Computed values

NiPS (P2_1/c, No. 14) | PBEsol+DMFT | largest long-lived d-shell local moment in the paramagnetic state 0.140 Bohr magnetons | maximum equal-time d-shell moment 1.062 Bohr magnetons | ratio of the quasiparticle effective mass to the band mass 1.240
CuMnZrS4 (Imma, No. 74) | PBEsol+DMFT | largest long-lived d-shell local moment in the paramagnetic state 3.935 Bohr magnetons | maximum equal-time d-shell moment 4.059 Bohr magnetons
Ti2FePtN (Cmmm, No. 65) | PBEsol+DMFT | largest long-lived d-shell local moment in the paramagnetic state 1.020 Bohr magnetons | maximum equal-time d-shell moment 2.012 Bohr magnetons | ratio of the quasiparticle effective mass to the band mass 1.943
Cu2STe (I-42d) | PBEsol+DMFT | largest long-lived d-shell local moment in the paramagnetic state 0.014 Bohr magnetons | maximum equal-time d-shell moment 0.437 Bohr magnetons